Calculated properties

- threefold-coordinated Si atom (O_3≡Si•) near the interface of SiO2 on Si(001) (model 4), 3.8 Å into the amorphous SiO2 from interface 1, total charge +1, reaction: Si-H + H on an anion → bare Si + H2: HISS (remark: one path at one site in one model; the bonds that change differ from those named; the reactants have a lower arrangement; the same calculation in HSE06 missed its lab check) IS energy vs. isolated DB⁰ + H2(g) + h⁺ at the Si VBM -1.19 eV